Computed values

6H-Ba<sub>3</sub>YRu<sub>2</sub>O<sub>9</sub> by r²SCAN => rms vibrational amplitude of barium along a single axis at T = 0 K 0.039 Å, rms vibrational amplitude of yttrium along a single axis at T = 0 K 0.033 Å, rms vibrational amplitude of ruthenium along a single axis at T = 0 K 0.030 Å, rms vibrational amplitude of oxygen along a single axis at T = 0 K 0.062 Å
trinickel tetrasulfide (Ni<sub>3</sub>S<sub>4</sub>) (No. 227) by r²SCAN => rms vibrational amplitude of nickel along a single axis at T = 0 K 0.040 Å, rms vibrational amplitude of sulfur along a single axis at T = 0 K 0.046 Å
TlPb2Cl5 (P21/c) by r²SCAN+rVV10 => rms vibrational amplitude of thallium along a single axis at T = 0 K 0.049 Å, rms vibrational amplitude of lead along a single axis at T = 0 K 0.041 Å, rms vibrational amplitude of chlorine along a single axis at T = 0 K 0.064 Å
TiPtSi (No. 62) by r²SCAN => rms vibrational amplitude of titanium along a single axis at T = 0 K 0.041 Å, rms vibrational amplitude of platinum along a single axis at T = 0 K 0.028 Å, rms vibrational amplitude of silicon along a single axis at T = 0 K 0.044 Å